Calculated properties

crystal  symmetry  system  functional  theoretical band gap [eV]
elpasolite cesium sodium lanthanum chloride  Fm-3m, cubic  -  LDA  4.75
tetragonal MgPbO2 (magnesium lead oxide)  P4mm, tetragonal  on the lattice of MgSnO2  HSE06@PBE  2.87